Computed values

We ran DFT (r2SCAN) on monoclinic CuMgMo2N3 (copper magnesium molybdenum nitride) in Pc and found that its D_calc is 7.45 g/cm^3, its E_compound − E_competing phases is 48 meV/atom, its E_coh is 5.18 eV atom⁻¹ and its total DOS at the Fermi energy is 0.16 per eV per atom.